First-principles data

Within DFT-r2SCAN, the (031) surface of Fe2Rh5Ge (space group Pbam) is found to have a surface formation energy of 2.18 J/m^2.
the (202̄1) hexagonal ZrP surface was studied in DFT-r2SCAN, where its surface formation energy equals 1.49 J/m^2.
the (100) Sc₃N₂ surface (space group C2/m, no. 12) was studied in DFT-r2SCAN, where its surface formation energy equals 1.20 J/m^2.
the (0001) Pd₃Se₄ surface (space group R3̄m, no. 166) was studied in r²SCAN+rVV10, where its surface formation energy equals 0.34 J/m^2.
Within DFT-r2SCAN, the (112̄0) In₃Rh₂Sc₃ surface (space group P6̄2m, no. 189) is found to have a surface formation energy of 1.35 J/m^2.
Within DFT-r2SCAN, the (101) surface of SrAg8In4 (space group I4/mmm) is found to have a surface formation energy of 0.55 J/m^2.
The (310) surface of Ti3Si2 (space group P4/mbm) was studied in DFT-r2SCAN, where its surface formation energy equals 2.37 J/m^2.
Within DFT-r2SCAN, the (001) RhMg₂Gd surface (space group Cmcm, no. 63) is found to have a surface formation energy of 0.93 J/m^2.